r²SCAN+D3(BJ) gives NbSn2Se2S4 in C2/m, No. 12 ((001) biaxial strain, ε = +0.75%) a lattice constant a of 13.72 Å, a lattice constant b of 3.624 Å, a lattice constant c of 8.824 Å, a density of 4.803 g/cm³, a mean distance to the nearest neighbour of 2.545 Å and a shortest distance from S to its first shell of neighbours of 2.513 Å. Experiment gives SiC (R3m) a = 3.08, c = 83.1 Å (33R). Experiment gives SiC (6H, P63mc) a density of 3.22 g/cm³ (ceramic, commercial pressure-densified, proprietary additives). r2SCAN predicts that 33R-silicon carbide has a lattice constant a of 3.078 Å, a lattice constant c of 83.07 Å, a density of 3.225 g/cm³, a mean distance to the nearest neighbour of 1.884 Å, a shortest distance from C to its first shell of neighbours of 1.883 Å and a longest distance from C to its first shell of neighbours of 1.893 Å.